First-principles data

adsorbed H2O on CH3-terminated amorphous SiO2, with 4.1 CH3 per nm² bonded to surface Si, coverage 0.69 per nm², intact by r2SCAN+rVV10 (remark: not checked against measurements; one small patch, and a learned potential made the glass) -> adsorption energy (negative if bound) -0.43 eV